According to DFT-HSE06, the (010) surface of Sn2ZnSr (#11) (6.8 Å thick film) has a calculated band gap of 0.00 eV.
According to PBEsol+DMFT, the (11-20) surface of FeLa (#166) (3.9 Å thick film) has a calculated band gap of 0.00 eV.
At the PBEsol+DMFT level, the (110) surface of RuBa2NaO6 (#225) (5.8 Å thick film) shows a calculated band gap of 0.00 eV.
According to PBEsol+DMFT, the (100) surface of MnCo4 (I4/m) (8.2 Å film) has a calculated band gap of 0.00 eV.
According to DFT-PBEsol, the (001) surface of La6CN2 (#2) (8.3 Å thick film) has a calculated band gap of 0.00 eV.
According to DFT-HSE06, the (001) surface of Pt4In (Imma) (13.9 Å film) has a calculated band gap of 0.00 eV.
According to DFT-r2SCAN, the (11-20) surface of SnPbPo2 (#166) (4.6 Å thick film) has a calculated band gap of 0.76 eV.
According to BEEF-vdW, the (100) surface of Sb5Se5S2 (C2/m) (19.7 Å film) has a calculated band gap of 0.00 eV.
According to DFT-r2SCAN, a (0001) film of Ta2WCo9 (about 12 Å thick ({111} on the underlying cubic axes), with Ru for the outermost Co) has a calculated band gap of 0.00 eV.
According to DFT-PBEsol, Cr4N (Fdd2) has a calculated band gap of 0.00 eV.
According to DFT-r2SCAN, the (010) surface of Al5Fe6Mn (#65) (6.0 Å thick film) has a calculated band gap of 0.00 eV.
According to DFT-r2SCAN, a (110) film of NbWMo (about 8 Å thick ({10-10} on the underlying hexagonal axes), with Ta for the outermost W) has a calculated band gap of 0.00 eV.
According to DFT-HSE06, a (100) slab of ZnEuSbF (~8 Å thick) has a calculated band gap of 0.97 eV.
According to DFT (LDA), the (100) surface of TaYGe (#129) (8.0 Å thick film) has a calculated band gap of 0.00 eV.
According to rVV10, SnAu2F8 (P-1) has a calculated band gap of 1.40 eV.
At the DFT-HSE06 level, the (100) surface of Au2Sr4N (#139) (10.1 Å thick film) shows a calculated band gap of 0.00 eV.